formula	case	theory	remark	result
amorphous Al2O3 with 7.2 OH per nm²	reaction C4H12NSi* + H2O → C4H13NOSi + H* at a full inhibitor layer of bis(dimethylamino)dimethylsilane (bound by SiMe2(NMe2)2 + H* → SiC4H12N* + C2H7N; 1.8 per nm²), 1.11 nm² cell	optB88-vdW//r²SCAN+rVV10	r2SCAN+rVV10 missed its lab check on layers' densities and losses; a higher saddle may lie on the way; one patch of a glass that a learned potential made; the slab has a lower form	activation barrier from the adsorbed state 1.81 eV; apparent activation energy relative to the separated reactants 1.04 eV
amorphous In-Ga-Zn oxide (In:Ga:Zn = 1:3:2)	H atom (neighbours Zn at 1.69 Å (which has 3 O), In at 2.03 Å (5 O); nearest O at 2.42 and 2.56 Å) at an O vacancy holding two H (charge 0; as two H on metals; the missing O was bonded to 1 In, 1 Ga and 2 Zn; nearest metals Zn at 1.7 Å, Ga at 1.9 Å, Zn at 2.3 Å, In at 2.4 Å and Zn at 3.5 Å)	HSE06 on r²SCAN geometries	such values missed their lab check, which had only other elements; a learned potential made the glass	C_Q(²H) 0.058 MHz; asymmetry parameter η of the electric field gradient tensor 0.02
a-In–Ga–Zn–O with cation ratio In:Ga:Zn = 3:1:1	In atom (with a share of the trapped electrons; neighbours O at 2.01, 2.15, 2.17 and 2.36 Å; nearest metal Ga at 2.63 Å; 1.63 Å from the defect) at an O vacancy holding one H (charge -1; as H on metal; the missing O was bonded to 2 In and 2 Zn; nearest metals Ga at 1.6 Å, In at 1.6 Å, Zn at 2.1 Å, Ga at 3.2 Å and Zn at 3.4 Å)	LAK on r²SCAN geometries	such values missed their lab check, which had only other elements; a learned potential made the glass; it may ionize in a larger cell; metals trap two of the electrons, and in HSE06 such forms are almost never as stable as charge +1	¹¹⁵In C_Q 209 MHz; asymmetry parameter η of the electric field gradient tensor 0.62
CH3NC adsorbed on Si-terminated Mo5Si3(110)	-	r²SCAN+rVV10//rev-vdW-DF2	the same calculation in rev-vdW-DF2 missed its lab check	formation energy relative to CH4(g), NH3(g) and H2(g) 2.78 eV
L11 PtCu	structure optimized with r2SCAN	PBEsol + Boltzmann transport with a constant mean free path	not checked against measurements	transverse ordinary magnetoresistance Δρ/ρ_0 (three-axis mean, B × mean free path = 100 T·nm) 0.66 %; transverse ordinary magnetoresistance Δρ/ρ_0 (three-axis mean, B × mean free path = 1000 T·nm) 20 %; longitudinal orbital MR (three-axis average, field × mean free path = 100 T nm) 0.10 %; longitudinal orbital MR (three-axis average, field × mean free path = 1000 T nm) 3.7 %
alpha-quartz SiO2	silicon-site tin complexed with fluorine in an interstitial position, defect charge 0, electron spin 1/2, point symmetry ~C1	hybrid DFT (HSE06)	HSE06, which gave the structure, may spread the hole too far	spin population summed over all F atoms 0.26 electrons; spin population summed over all O atoms 0.75 electrons; spin population summed over all Si atoms 0.00 electrons; spin population summed over all Sn atoms -0.01 electrons
a-InGaZnO4 (low density, 4.75 g/cc)	O atom (bonded to 2 Ga and 1 Zn; 3.94 Å from the defect) at interstitial H (charge +1; as a hydroxyl; nearest metals Ga at 2.3 Å, Ga at 2.6 Å, In at 2.7 Å, Ga at 2.9 Å and Ga at 3.1 Å)	LAK on r²SCAN geometries	such values missed their lab check; a learned potential made the glass; includes a lasting rearrangement of the glass	electric quadrupole coupling constant C_Q of the O-17 nucleus 4.58 MHz
antipolar o-Hf0.5Zr0.5O2 (Pbca) with 6.25% Y cation substitution compensated by 1.56% vacancies on the O sublattice	in-plane lattice fixed to the polar phase's (111) plane at -3% biaxial strain, most stable orientation of this phase, one Hf15Zr15Y2O63 special quasirandom structure	HSE06 on r²SCAN+rVV10 geometries	not checked against measurements	offset of the highest occupied level from that of the polar Pca2_1 film, aligned at the anions -0.09 eV; conduction-band-minimum shift from the polar Pca21 film's value, anion-aligned -0.11 eV